Crystal; Symmetry; Method; Average volume per atom [Å³/atom]
monoclinic Np2 Rb3 S6 Th1; C2/m; r2SCAN+rVV10; 28
orthorhombic In1 P14 Sn1; Pnma; r2SCAN; 22
NiPdGe2; Pmn21; r2SCAN; 15
tetragonal Ba2 N2 Ni1; I4/mmm; r2SCAN; 21
rhombohedral Li7 Np1 O6; R3; r2SCAN; 10
tetragonal La2 Pt4 Sn3 Ti1; P-4m2; r2SCAN; 22
Ag2ZrTi2S6; P-31m; r2SCAN; 20
Ti6NiIn2; P-62m; r2SCAN; 18